Simulation summary

When Cl$_{\mathrm{Si}}$ in Si (charge state 0, total spin 1/2, approximate point group C1) is calculated with PBEsol on HSE06 geometries (remark: may be spin-contaminated), the net spin on all the Cl atoms is 0.04 electrons and the net spin on all the Si atoms is 0.96 electrons.